Calculated properties

At the r2SCAN + T-matrix and Boltzmann transport level, La substituting for B in c-boron nitride (N_defect = 1e20 cm^-3, charge state +2, free-carrier scattering omitted) (remark: this method missed its lab check on dopants that give free carriers; the defect's scattering is probably a little low) shows a κL at 200 K of 308 W/m·K, a κL at 400 K of 230 W/m·K and a κL at 600 K of 205 W/m·K.
According to r2SCAN, an O atom (bonded to 3 Ga at 1.83 to 1.94 Å) in a-GaZnO (Ga:Zn = 5:1) (defect-free quenched configuration #5) (remark: such values missed their lab check; a learned potential made the glass) has an electric quadrupole coupling constant C_Q of the O-17 nucleus of 5.03 MHz and a η (EFG) of 0.35.
At the rev-vdW-DF2 level, the sublimation Ga2(C3H7S)6(s) → Ga2(C3H7S)6(g) (C3H7S has SMILES CC(C)[S-]) (molecular crystal, P-1, 1 formula unit per primitive cell, model packing from the Al analogue (not observed), disordered crystal approximated by an ordered cell) (remark: this method missed its lab check on differences between like compounds; this functional's sublimation energies depend on the pseudopotentials) shows a solid-to-gas enthalpy change at 298 K of 157.7 kJ/mol.
At the HSE06 ΔSCF on r2SCAN+rVV10 geometries level, a C atom (bonded to 3 H and N; one of 8 alike) of intact adsorbed Hf(NMe2)4 on bare GaAs(110) (coverage 0.74 per nm²) (remark: its lab check passed, but had no case like this) shows a C 1s core-level binding energy (CLBE, from the surface's pre-adsorption vacuum level, aligned to one measured peak) of 290.76 eV.
At the HSE06 level, S on N's site next to Ti on Al's site in wurtzite AlN (P63mc) (in its lowest form at each charge) (remark: not checked against measurements) shows a relaxation volume of the defect with charge 0 of 17.2 Å³, a formation energy sensitivity to equibiaxial tensile strain in the (001) plane for the defect with charge 0, ∂E_form/∂ε of -389 meV/% and a formation energy change per unit tensile strain under [100] uniaxial stress, defect charge 0 of -138 meV/%.
According to PBEsol on HSE06 geometries, a pair made of Ta substituting for Hf and Sr substituting for Hf in m-hafnium oxide (charge -2, spin 1/2, about C1 symmetry, nucleus: Hf with 7 O at 2.07 to 2.26 Å, 3.41 Å from the atom with the most spin) has an atomic spin population (Voronoi partitioning) of 0.022 electrons.
According to HSE06 on r2SCAN geometries, an O atom (bonded to 2 Ga and 1 Zn at 1.78 to 1.94 Å) in a-InGaZnO (In:Ga:Zn = 1:2:1) (defect-free quenched configuration #5) (remark: such values missed their lab check; a learned potential made the glass) has an electric quadrupole coupling constant C_Q of the O-17 nucleus of 4.86 MHz.
According to r2SCAN, an In atom (bonded to 6 O; 3.82 Å from the defect) at interstitial H (charge +1; as a hydroxyl; nearest metals In at 2.5 Å, In at 2.7 Å, Ga at 2.7 Å, In at 2.7 Å and In at 2.9 Å) in a-InGaO (In:Ga = 2:1) (remark: such values missed their lab check, which had only other elements; a learned potential made the glass) has a C_Q (e²qQ/h) of ¹¹⁵In of 142 MHz and a η (EFG) of 0.89.
At the optB88-vdW//rev-vdW-DF2 level, the reaction Pt(CH3)3(Cp)* → Pt(CH3)2(Cp)* + CH3* on Si-terminated PtSi(011) (axes b < a < c) precovered with 15.8 Si per nm² (surface cell area 1.58 nm²) (remark: the same calculation in rev-vdW-DF2 missed its lab check on clean surfaces' barriers; the surface itself rearranges; the search may have missed a lower arrangement of the layer) shows an activation energy (Ea) relative to the adsorbed reactant state of 0.86 eV and a TS energy vs. gas-phase reactant of 0.08 eV.
At the PBEsol on rescaled r2SCAN geometries level, an extra Cl atom in amorphous Ti35Al15N50 (mean over cells, without zero-point energy) (remark: not checked against measurements; the glass itself settled at a site, which makes this unsure; a cell of the glass isn't fully settled; a most stable site has a host atom moved to another place, and a lower one may have been missed; a site's energy may be too low, if the glass itself settled; a learned potential made the glass) shows an incorporation energy per atom at the most stable site (Cl2 gas reference) of -1.97 eV.
At the PBEsol on rescaled r2SCAN geometries level, bromine trapped by the aluminum vacancy in titanium aluminide (TiAl) (P4/mmm, tetragonal) (Br coordination: 8 Ti + 4 Al, incl. E_f of the Al vacancy, μ_Br from Br2(g), μ_Al from elemental Al) (remark: not checked against measurements; run without spin, though r2SCAN would give the crystal moments) shows a dissolution energy neglecting zero-point vibrations of 1.76 eV and a dissolution energy with r2SCAN zero-point correction of 1.77 eV.
At the optB88-vdW//rev-vdW-DF2 level, the reaction Ru(chd)(CO)3* → Ru(chd)(CO)2* + CO* on Al-terminated RuAl(100) precovered with 22.3 Ru per nm² (1.61 nm² cell, chd: 1,3-cyclohexadiene) (remark: the same calculation in rev-vdW-DF2 missed its lab check on clean surfaces' barriers; the barrier may be too high, as the path starts above the reactants' lowest state; the search may have missed a lower arrangement of the layer) shows a TS energy vs. gas-phase reactant of -4.72 eV.
At the DD-RSH-CAM level, Pd on Mo's site in 2H-MoS2 (P63/mmc) (remark: a less sure level; a lower state may be missing) shows a classical NMP barrier (e⁻ capture, initial charge state 0) of 0.89 eV and an emission peak energy for radiative electron capture in charge state 0 of 0.70 eV.
According to r2SCAN+rVV10, a surface Ti atom (bonded to 3 N, and to 2 F of the adsorbate; 1.0 Å above the adsorbate-free surface's top heavy atom) beside reacted ClF3 (split into ClF2 (on Ti) and F (on Ti)) on TiN(111), with a full layer of NH in the places of the next N (coverage 1.08 per nm²) (remark: an idealized termination; other products may be lower) has a min. Ti-N bond distance of 1.91 Å, a maximum bond distance r_max(Ti–N) of 2.03 Å, a length of the shortest titanium–fluorine bond to the adsorbate of 1.81 Å and a d_max(Ti–F_ads) of 1.98 Å.
At the rev-vdW-DF2//r2SCAN+rVV10 level, the etch step HF(g) → F (on 1 Zr) + H (on 1 O) (HF splitting its H-F bond, starting over Zr and O) on fluorinated monoclinic ZrO2(001), with 7.5 bridging F per nm² (1.07 nm² surface cell) (remark: not checked against measurements) shows a reaction energy from separated reactants to product of -1.33 eV.
At the PBEsol on rescaled r2SCAN geometries level, a freestanding 0.66-nm-thick (112)-oriented thin film of niobium phosphide (NbP) (I41md, tetragonal) (6 atomic planes, different top and bottom terminations (top: Nb), ordered array of 3.4 Cl adatoms per nm² on the upper surface) (remark: this method missed its lab check on elements' work functions) shows an electron work function W, mean of the top and bottom sides of 4.64 eV.
According to r2SCAN+rVV10, CpCo(CO)2/Cu(100) (bare surface) (intact molecule, surface coverage 0.99 nm^-2) (remark: partly dissociated, with a bond stretched by over 18%) has a shortest Co(adsorbate)-Cu(surface) bond length of 2.37 Å, a shortest C(adsorbate)-Cu(surface) bond length of 2.16 Å, a largest adsorption-induced change in Co-C bond length of 2.275 Å, a largest adsorption-induced change in C-H bond length of 0.086 Å and a largest-magnitude change in C-C bond length on adsorption (signed) of 0.055 Å.
According to LAK on r2SCAN geometries, an O atom (bonded to 2 In and 1 Ga; 2.78 Å from the defect) at an O vacancy (charge +2; the missing O was bonded to 3 In and 1 Ga; nearest metals Ga at 2.3 Å, In at 2.3 Å, In at 2.4 Å, In at 2.7 Å and Ga at 2.9 Å) in a-InGaO (In:Ga = 1:2) (remark: such values missed their lab check; a learned potential made the glass) has an electric quadrupole coupling constant C_Q of the O-17 nucleus of 6.09 MHz.
At the r2SCAN+rVV10 level, a lone Mg adatom on F/Si(111) with every first-layer Si atom bearing one F (remark: an idealized termination) shows an adatom–F bond length (shortest) at the most stable site of 2.05 Å, a vertical adatom height in the most favourable adsorption site, referenced to the clean surface's outermost atom of 0.93 Å and an adatom spin moment magnitude (Hirshfeld) at the preferred adsorption site of 0.72 Bohr magnetons.
According to r2SCAN, a freestanding 0.83-nm-thick (101)-oriented thin film of zirconium trialuminide (Al3Zr) (I4/mmm, tetragonal) (D0_23, 17 layers, both faces aluminum-terminated, cutting plane 0.49 Å above the next aluminum layer, 300 K, conduction along [010], atom-projected using spheres around each site) has a G_layer/G_total (ballistic, layer 7 from the top, Al) of 1.3 %, a G_layer/G_total (ballistic, layer 8 from the top, Al) of 2.1 % and a G_layer/G_total (ballistic, layer 9 from the top, Al) of 1.3 %.
At the r2SCAN+rVV10 + harmonic transition-state theory on rescaled r2SCAN geometries and vibrations level, diffusion of interstitial P in cobalt monosilicide (CoSi) (P213, cubic) (lowest-energy state has P occupying a Si site with that Si displaced, P2 partial pressure 1 bar, assuming dilute solution and no compound) (remark: not checked against measurements; one hop wasn't confirmed by a DFT saddle, so a barrier may be higher; reaching this path from the most stable site may cost more) shows a common logarithm of the permeability coefficient in atoms per metre per second at 100 °C of -59.9, a common logarithm of the permeability coefficient in atoms per metre per second at 400 °C of -25.5 and a common logarithm of the permeability coefficient in atoms per metre per second at 800 °C of -9.5.
According to rev-vdW-DF2, adsorbed CH2 on Co/Si-terminated CoSi2(110) has a shortest adsorbate-to-substrate C–Si bond distance of 1.92 Å and a C–H bond length in the adsorbate of 1.10 Å.
At the RPBE//rev-vdW-DF2 level, the splitting of surface-bound SiH3CH3 into adsorbed SiH2CH3 and one hydrogen adatom on the silicon-terminated (10-12) face of NbSi2 precovered with 5.2 iodine atoms per square nanometer (surface cell area 1.53 nm²) (remark: the layer rearranges into a higher form than its reference, and a lower one may exist; the surface itself rearranges) shows a reverse Ea relative to isolated adsorbed products of 0.52 eV.
According to LC-ωPBE-D3(BJ)/SMD//B3LYP-D4, the reaction of HF2⁻(aq) with the low-k SiOCH model cluster Si(CH3)F2-OSiH3 that cleaves the Si–O bond (microsolvated by 3 extra waters, 1 mol/L etchant, associative route) (remark: this method missed its lab check; the vibrations don't confirm a saddle) has a ΔG‡(TS2, H transfer) measured from the separated reactants at 25 °C of 46.4 kJ/mol and a ΔG(TS3, Si–O cleavage) vs. separated reactants at 25 °C of 60.3 kJ/mol.